First-principles data

- reaction Ru(EtCp)(dmpd)* → Ru(cyclo[C(CHCH3)CHCHCHCH])(dmpd)* + H* on Ru(0001) precovered with 7.5 O per nm², 1.59 nm² cell, dmpd: 2,4-dimethylpentadienyl: RPBE//rev-vdW-DF2 (remark: the barrier may be too high, as the path starts above the reactants' lowest state; the reactant is unbound in this method, so this means little) activation barrier from the adsorbed reactant 1.10 eV
- dissociation of adsorbed N2H4 into adsorbed NH2NH and H on Mo(111): rev-vdW-DF2 (remark: this method missed its lab check) activation barrier from the adsorbed reactant 0.46 eV, energy of the transition state relative to the gas-phase reactant -1.01 eV